hydroxylated wurtzite ZnO(0001), with 5.6 bridging OH per nm², surface Zn atom (bonded to 3 O; 1.3 Å below the adsorbate-free surface's top heavy atom) beside reacted AlEt3 (split into C4H10Al (on O) and C2H5 (on Zn)), coverage 0.92 per nm² / PBEsol ΔSCF on r2SCAN+rVV10 geometries (remark: its lab check passed, but had no case like this; the slab has an unscreened polarization field; the slab's own field lowers the top's lines by roughly 0.2 eV against the substrate's; other products may be lower) / binding energy offset of the zinc 2p3/2 photoemission peak from the substrate's own peak 0.40 eV